| Crystal | Symmetry | System | Theory | Remark | Work function [eV] |
|---|---|---|---|---|---|
| RhNi4 (110) | I4/m, No. 87 | film thickness 11.9 Å | DFT-HSE06 | doubtful | 4.13 |
| Sc5Co4Sn (110) | P4/mmm, No. 123 | film thickness 6.5 Å | DFT-r2SCAN | doubtful | 4.00 |
| La6AlTe2 | P-62m | (10-10) surface, 22.4 Å film | HISS | - | 2.98 |
| Sr2AuN (11-20) | R3m, No. 160 | film thickness 5.7 Å | optB88-vdW | - | 2.05 |
| Pd2Au3CuSn6 (110) | C2/m, No. 12 | film thickness 8.2 Å | DFT-PBEsol | - | 4.47 |
| TiRhPtZn (100) | I-4m2, No. 119 | film thickness 4.0 Å | DFT-PBEsol | - | 4.77 |
| AuCu2Sn4 (10-11) | R-3m, No. 166 | film thickness 11.2 Å | DFT-r2SCAN | - | 4.32 |
| Hf2ZrIrAu2Al3 | Amm2 | (010) surface, 17.5 Å film | WC | - | 3.71 |
| Ti2RhS4 (001) | C2/m, No. 12 | film thickness 10.4 Å | DFT-r2SCAN | - | 5.23 |
| MgIrCoAl | F-43m | (110) surface, 12.6 Å film | DFT-r2SCAN | doubtful | 4.29 |
| PdAu4Ag3 | I4/mmm | (100) surface, 4.0 Å film | DFT-r2SCAN | doubtful | 4.87 |
| BiInSb2Te6 | - | As substituting for Te (next to 1 In and 2 Sb) in a sheet, 1 in 12 | HLE17 | doubtful | 6.34 |
| Au4Cu5Zn (010) | C2/m, No. 12 | film thickness 5.8 Å | DFT-PBEsol | - | 4.87 |
| Th2NSbO | - | (100) film, ~10 Å thick, outermost Th replaced by Zr | DFT-HSE06 | - | 3.49 |
| ZrTa5C6 (010) | Cmmm, No. 65 | film thickness 13.4 Å | mTASK | - | 2.74 |
| ScNbN2 (11-20) | P63/mmc, No. 194 | film thickness 7.6 Å | DFT-r2SCAN | - | 3.26 |
| RhSn4 (100) | P4/nbm, No. 125 | film thickness 12.6 Å | DFT-PBEsol | - | 4.23 |
| Pt4NiCu4 | - | (001) film, slab thickness of about 7 Å, surface indexed in the ordered cell | DFT-HSE06 | - | 5.00 |
| GdHg | - | (110) film, film thickness ~13 Å | DFT-r2SCAN | - | 3.42 |
| Sc3RhAl3Sn2 (10-10) | P-62m, No. 189 | film thickness 18.0 Å | optB86b-vdW | - | 3.90 |
| V6Fe7 | R-3m | (10-11) surface, 3.9 Å film | r²SCAN+rVV10 | doubtful | 4.21 |
| TiW (010) | Cmme, No. 67 | film thickness 9.1 Å | DFT-r2SCAN | - | 4.64 |
| Ni2CuAl4 (010) | Amm2, No. 38 | film thickness 6.9 Å | DFT-PBEsol | - | 4.23 |
| ThPt2B2C (100) | I4/mmm, No. 139 | film thickness 5.7 Å | DFT-PBEsol | - | 4.38 |